Simulation summary

compound	space group	method	remark	area-normalised bulk conductance in the ballistic limit ([001] direction, 300 K) [×10¹⁵ S/m²]
CoSi2 (cobalt disilicide)	Fm-3m	PBEsol on rescaled r2SCAN geometries	not checked against measurements	0.806